First-principles data

compound & space group & functional & volume [Å³ per atom] \\
\hline
Y$_2$FeSi$_2$ & No. 12 & DFT-r2SCAN & 19.5 \\
LaCuSnS$_3$ & No. 11 & DFT-PBEsol & 21.5 \\
CaNi$_5$ & No. 191 & DFT-r2SCAN & 13.3 \\
Ho$_3$Pd$_8$Te$_4$ & No. 221 & DFT-r2SCAN & 19.9 \\